We ran DFT-r2SCAN on IrV3Ta2 in P63/mmc, No. 194 and found that its n(Ta 5d) per atom summed over filled states is 4.0, its centre of gravity of the occupied Ta 5d states with respect to the Fermi energy is -2.26 eV, its n(V 3d) per atom summed over filled states is 4.0, its centre of gravity of the occupied V 3d states with respect to the Fermi energy is -1.85 eV, its n(Ir 5d) per atom summed over filled states is 7.8 and its centre of gravity of the occupied Ir 5d states with respect to the Fermi energy is -4.09 eV.

When MgMn2Ge4O12 in C2 is calculated with r2SCAN+U, the mean atoms-in-molecules (AIM) basin volume for Mg is 5.2 Å^3, the mean atoms-in-molecules (AIM) basin volume for Mn is 8.1 Å^3, the mean atoms-in-molecules (AIM) basin volume for Ge is 7.6 Å^3 and the mean atoms-in-molecules (AIM) basin volume for O is 14.6 Å^3.